formula & space group & functional & calculated bandgap [eV] & measured \\
\hline
LaIr$_{2}$Al$_{2}$B & P4/mmm, tetragonal & vdW-DF & 0.0 & - \\
cubic cadmium telluride & - & B1WC & 1.5 & band gap = 1.5 eV (zinc blende) \\